Simulation summary

## excess nitrogen atom in a-Ta50Si20N30, mean over cells, without zero-point energy
PBEsol on rescaled r2SCAN geometries results
remark: not checked against measurements; the glass itself settled at a site, which makes this unsure; a learned potential made the glass
solution energy E_sol at the lowest-energy site (per atom, referenced to N2 gas): -1.56 eV

## single adatom of Zr at a step of type A (square microfacet) on Pd(111)
RPBE results
remark: the same calculation in r2SCAN+rVV10 missed its lab check on barriers; the adatom is metastable, as it's lower once it enters or rearranges the surface; the slab's magnetism may be an artefact
terrace hopping barrier, upper terrace: 0.063 eV
diffusion barrier for hopping along the lower step edge: 0.555 eV
step-down diffusion barrier via the hopping mechanism, relative to the upper-edge site: 1.272 eV
Ehrlich–Schwöbel barrier via hopping (saddle-point energy at the step minus that on the terrace): 1.209 eV
push-out barrier for step descent, from the upper edge: 0.198 eV
step-edge (Ehrlich–Schwoebel) barrier for interlayer exchange, descent saddle minus terrace saddle: 0.135 eV

## amorphous 5:1:6 indium-gallium-zinc oxide, Zn atom (bonded to 5 O at 1.89 to 2.37 Å), defect-free, quenched sample 7
r2SCAN with semicore states results
remark: such values missed their lab check; a learned potential made the glass
zinc-67 quadrupolar coupling C_Q: -14.5 MHz

## originally adsorbate-free (001) facet of anatase TiO2 after an uptake of 1.6 HF per nm², removal of one surface atom as H2O(g), 1.28 nm² cell
r2SCAN+rVV10 results
remark: not checked against measurements; a rebuilt layer, which a real surface needn't reach; an upper bound; the starting surface has a lower form
removal energy of the most easily removed site found, with surface species providing any ligands: 2.88 eV

## sapphire (Al2O3), C_{Al}–Hf_{Al}, charge +1, spin 1/2, about C3 symmetry, nucleus: C with 3 O at 1.39 Å, part of the defect and with the most spin
r2SCAN on HSE06 geometries results
remark: this charge is never the stable one
Voronoi spin population of the atom: 0.689 electrons

## the reaction HCOOH* → CHOH* + O* on Ir(211) precovered with 1.6 (Cp) per nm², 1.82 nm² cell
optB88-vdW//rev-vdW-DF2 results
remark: not checked against measurements
surface reaction energy ΔE, each adsorbate in its own cell: -0.62 eV

## gaseous Ti(NHMe)(NMe2)3, name: tris(dimethylamido)(methylamido)titanium
binary-encounter-Bethe (BEB) theory on Hartree-Fock orbitals with an ωB97M-V threshold results
remark: not checked against measurements
total electron-impact ionization cross section at 8 eV: 0.0983 Å²
total electron-impact ionization cross section at 10 eV: 0.770 Å²
total electron-impact ionization cross section at 12 eV: 1.97 Å²
total electron-impact ionization cross section at 15 eV: 4.51 Å²
total electron-impact ionization cross section at 20 eV: 11.1 Å²
total electron-impact ionization cross section at 30 eV: 21.2 Å²

## Mo3Si in Pm-3n
PBEsol + non-self-consistent spin-orbit coupling on rescaled r2SCAN geometries results
remark: not checked against measurements
area-normalized bulk ballistic conductance G_bal/A along [110] at 300 K: 0.763 ×10¹⁵ S/m²

## 4H-SiC in P63mc, vanadium (V, which isn't a vacancy) on Si's site next to interstitial C, 4H polytype, charge +2, spin 1/2, on the quasi-cubic site of Si, about Cs symmetry, nucleus: C with 1 C at 1.44 Å and 3 Si at 1.90 to 1.99 Å, 2.92 Å from the atom with the most spin
HSE06 results
¹³C hyperfine tensor eigenvalue with the smallest absolute value: 5.34 MHz
intermediate-magnitude principal value of the ¹³C hyperfine tensor: -6.08 MHz
¹³C hyperfine principal value A_zz (largest in magnitude): -7.84 MHz
core-polarization contribution to the ¹³C isotropic hyperfine coupling constant: -3.67 MHz

## amorphous Ga-Zn mixed oxide with a molar Ga-to-Zn ratio of 1:1, Zn atom (bonded to 4 O; 3.98 Å from the defect) at interstitial H (charge -1; as H on metal; nearest metals Zn at 1.7 Å, Zn at 1.7 Å, Zn at 2.8 Å, Zn at 3.1 Å and Ga at 3.2 Å)
r2SCAN results
remark: not checked against measurements; a learned potential made the glass; usually not the lowest form at this charge; without the cell's charged background, about 0.2 eV higher per unit of positive charge; with the core hole its sign may differ
initial-state Zn 1s core-level shift (CLS) from the mean Zn binding energy in the defect-free film: 0.03 eV
Zn 1s binding energy shift without final-state effects, relative to the same atom in the absence of the defect: -0.01 eV

## amorphous 1:2:1 indium-gallium-zinc oxide, In atom (with a share of the trapped electrons; neighbours O at 2.10, 2.19, 2.25 and 2.30 Å; nearest metal Ga at 2.67 Å; 1.52 Å from the defect) at an O vacancy with one H 3.5 Å away (charge -1; as H on metal; the missing O was bonded to 1 In and 2 Ga; the metals nearest to the vacant site are In at 1.5 Å, Ga at 1.7 Å, In at 2.6 Å, Ga at 2.9 Å and Ga at 3.2 Å)
r2SCAN results
remark: not checked against measurements; a learned potential made the glass; metals trap two of the electrons, and in HSE06 such forms are almost never as stable as charge +1; without the cell's charged background, about 0.2 eV higher per unit of positive charge; with the core hole its sign may differ
initial-state In 1s core-level shift (CLS) from the mean In binding energy in the defect-free film: -0.37 eV
In 1s binding energy shift without final-state effects, relative to the same atom in the absence of the defect: -0.07 eV

## MgO in Fm-3m, B on Mg's site, charge 0, C3v symmetry, local vibrational mode: the 2nd highest of 2, 2-fold degenerate
r2SCAN results
remark: its lab check passed, but had no case like this
isotopic shift Δν in the harmonic approximation (¹⁰B relative to ¹¹B at the B atom of the defect): 21.1 cm-1